amorphous multicomponent oxide with In, Ga and Zn cations in a mole ratio of 5:1:6, O atom (of those within 4 Å) whose 1s level changes most at an O vacancy (charge +2); r2SCAN ΔSCF (remark: not checked against measurements; a learned potential made the glass; without the cell's charged background, about 0.2 eV higher per unit of positive charge; some sites aren't minima in HSE06; some sites include a lasting rearrangement of the glass); mean O 1s binding energy of 16 sites minus that of all O atoms in the defect-free film 0.25 eV; O 1s chemical shift with respect to the average O 1s binding energy in the defect-free film, lowest of 16 sites -0.91 eV; XPS binding-energy shift of O 1s from the oxygen average in the defect-free film (highest value among 16 sites) 1.28 eV
amorphous multicomponent oxide with In, Ga and Zn cations in a mole ratio of 1:1:2, O atom (of a hydroxyl; neighbours Zn at 1.97 Å (which has 6 O), Ga at 2.17 Å (5 O), In at 2.22 Å (5 O); H at 1.000 Å; 1.0 Å from the defect) at interstitial H (charge -1; as a hydroxyl; nearest metals Zn at 2.5 Å, Zn at 2.5 Å, Zn at 2.6 Å, Ga at 2.7 Å and In at 2.8 Å); r2SCAN ΔSCF (remark: a learned potential made the glass; metals trap two of the electrons, and in HSE06 such forms are almost never as stable as charge +1; includes a lasting rearrangement of the glass; without the cell's charged background, about 0.2 eV higher per unit of positive charge); O 1s core-level binding energy shift relative to the O average in the defect-free film 0.34 eV